Simulation summary

crystal & space group & system & theory & conduction-electron plasma energy [eV] \\
\hline
tetragonal SrIn$_{4}$ & I4/mmm & wavelength: 300, thickness: 10 & PBEsol, from the optical spectrum & 4.29 \\
tetragonal Li$_{2}$HgAl & P4/mmm & wavelength: 350, thickness: 10 & PBEsol, from the optical spectrum & 7.90 \\
rhombohedral Pd$_{3}$Po$_{2}$ & R32 & - & r2SCAN, from the optical spectrum & 3.65 \\
BaSrAl8 & P4/mmm & - & r2SCAN, from the optical spectrum & 3.93 \\
orthorhombic Sr$_{3}$Pd$_{3}$CdAs$_{4}$ & Pmmm & - & r2SCAN, from the optical spectrum & 3.50 \\
hexagonal Pa$_{14}$Ni$_{8}$Cu$_{42}$Al & P$\bar{6}$ & wavelength: 633, thickness: 10 & r2SCAN, from the optical spectrum & 0.96 \\
ε-dititanium nitride & - & - & r2SCAN+rVV10, from the optical spectrum & 3.97 \\
tetragonal SrCdBi$_{2}$ & I4/mmm & - & r2SCAN, from the optical spectrum & 4.28 \\
orthorhombic SrPtAl & Pnma & - & r2SCAN, from the optical spectrum & 3.77 \\
hexagonal NbSbS$_{2}$ & P$\bar{6}$m2 & - & r2SCAN, from the optical spectrum & 5.34 \\
orthorhombic TiSCl & Pmmn & - & r2SCAN, from the optical spectrum & 3.65 \\
cubic LuPd$_{2}$Al & Fm$\bar{3}$m & - & r2SCAN, from the optical spectrum & 6.23 \\
ThTe4 & I4/mmm & - & r2SCAN, from the optical spectrum & 5.95 \\
B2 MgAg & - & - & r2SCAN, from the optical spectrum & 8.62 \\
tetragonal ScTiRh$_{5}$P$_{2}$ & P4/mmm & wavelength: 350, thickness: 10 & r2SCAN, from the optical spectrum & 3.44 \\
cubic LiSnBi & F$\bar{4}$3m & wavelength: 250, thickness: 10 & r2SCAN, from the optical spectrum & 2.50 \\